DFT results

1. low-density amorphous structure of InGaZnO$_{4}$ at 5.24 grams per cubic centimetre, O atom (bonded to 1 In, 1 Ga and 1 Zn; 2.91 Å from the defect) at interstitial H (charge -1; as H on metal; nearest metals Ga at 1.6 Å, Zn at 1.7 Å, In at 3.3 Å, Ga at 3.4 Å and In at 3.4 Å): LAK on r2SCAN geometries (remark: such values missed their lab check; a learned potential made the glass; usually not the lowest form at this charge) NQCC C_Q for ¹⁷O 3.75 MHz